Calculated properties

With DFT-r2SCAN, we obtain for tetragonal Sc₃Au₂Ga (space group P4/mmm) an interband ε_2 at 3 eV of 9.7 and an interband ε_2 at 5 eV of 8.7.
Calculations on orthorhombic Ta₂NbGe (space group Cmcm) with DFT-r2SCAN yield an interband ε_2 at 3 eV of 16 and an interband ε_2 at 5 eV of 13.
Calculations on hexagonal ScTc₂Be₉ (space group P6₃/mmc) with DFT-r2SCAN yield an interband ε_2 at 3 eV of 22 and an interband ε_2 at 5 eV of 6.0.
With DFT-r2SCAN, we obtain for tetragonal La₂Ni₄AuSn₃ (space group P-4m2) an interband ε_2 at 0.5 eV of 63, an interband ε_2 at 0.75 eV of 32, an interband ε_2 at 1 eV of 25, an interband ε_2 at 1.25 eV of 19, an interband ε_2 at 1.5 eV of 20 and an interband ε_2 at 2 eV of 14.
Calculations on tetragonal BaSrAl (space group I4mm) with DFT-r2SCAN yield an interband ε_2 at 0.5 eV of 41, an interband ε_2 at 0.75 eV of 43, an interband ε_2 at 1 eV of 25, an interband ε_2 at 1.25 eV of 19, an interband ε_2 at 1.5 eV of 15 and an interband ε_2 at 2 eV of 8.9.
Calculations on monoclinic MgZr₆Zn₂ (space group C2/m) with DFT-r2SCAN yield an interband ε_2 at 3 eV of 17 and an interband ε_2 at 5 eV of 7.8.
Calculations on orthorhombic Mg₃Co₂P₂ (space group Cmcm) with DFT-r2SCAN yield an interband ε_2 at 0.5 eV of 22, an interband ε_2 at 0.75 eV of 26, an interband ε_2 at 1 eV of 21, an interband ε_2 at 1.25 eV of 15, an interband ε_2 at 1.5 eV of 17 and an interband ε_2 at 2 eV of 12.
Calculations on AgInBi2 (space group P4/mmm) with r2SCAN+rVV10 yield an interband ε_2 at 0.5 eV of 79, an interband ε_2 at 0.75 eV of 59, an interband ε_2 at 1 eV of 42, an interband ε_2 at 1.25 eV of 46, an interband ε_2 at 1.5 eV of 28 and an interband ε_2 at 2 eV of 29.
Calculations on orthorhombic SrPdGa₄ (space group Pmma) with DFT-r2SCAN yield an interband ε_2 at 3 eV of 14 and an interband ε_2 at 5 eV of 5.8.
With r2SCAN+U, we obtain for hexagonal NiAuO₂ (space group P6₃/mmc) an interband ε_2 at 0.5 eV of 19, an interband ε_2 at 0.75 eV of 9.3, an interband ε_2 at 1 eV of 6.1, an interband ε_2 at 1.25 eV of 2.5, an interband ε_2 at 1.5 eV of 2.7 and an interband ε_2 at 2 eV of 3.2.
With DFT-r2SCAN, we obtain for orthorhombic Zr₅Pt (space group Cmmm) an interband ε_2 at 0.5 eV of 104, an interband ε_2 at 0.75 eV of 81, an interband ε_2 at 1 eV of 56, an interband ε_2 at 1.25 eV of 42, an interband ε_2 at 1.5 eV of 30 and an interband ε_2 at 2 eV of 20.
Calculations on cubic Ni₅Se₈ (space group F-43m) with DFT-r2SCAN yield an interband ε_2 at 3 eV of 8.7 and an interband ε_2 at 5 eV of 4.4.
With DFT-r2SCAN, we obtain for tetragonal ScNi₂Pt (space group P4/mmm) an interband ε_2 at 0.5 eV of 15, an interband ε_2 at 0.75 eV of 21, an interband ε_2 at 1 eV of 26, an interband ε_2 at 1.25 eV of 23, an interband ε_2 at 1.5 eV of 30 and an interband ε_2 at 2 eV of 42.
With DFT-r2SCAN, we obtain for orthorhombic Y₂IrSn₆ (space group Cmmm) an interband ε_2 at 0.5 eV of 76, an interband ε_2 at 0.75 eV of 48, an interband ε_2 at 1 eV of 25, an interband ε_2 at 1.25 eV of 20, an interband ε_2 at 1.5 eV of 19 and an interband ε_2 at 2 eV of 18.
Calculations on Y4IrGa3 (space group Pmm2) with DFT-r2SCAN yield an interband ε_2 at 0.5 eV of 69, an interband ε_2 at 0.75 eV of 45, an interband ε_2 at 1 eV of 27, an interband ε_2 at 1.25 eV of 25, an interband ε_2 at 1.5 eV of 20 and an interband ε_2 at 2 eV of 18.
Calculations on trigonal SrMgAu₂Al₂ (space group P-3m1) with DFT-r2SCAN yield an interband ε_2 at 3 eV of 13 and an interband ε_2 at 5 eV of 3.9.